First-principles data

We ran r2SCAN on La3Y2LuSb3Bi3 (space group Cm) and found that its ρ is 7.379 g/cm³, its ⟨dNN⟩ is 3.155 Å, its unit-cell parameter a is 7.867 Å, its cell parameter along the b axis is 13.62 Å, its lattice constant c is 7.848 Å and its angle β between the conventional lattice vectors a and c is 109.5 degrees.
We ran r2SCAN on Mo2NbTaC2 (space group P3m1) and found that its ρ × λ parallel to the c axis is 10.51 10⁻¹⁶ Ω m².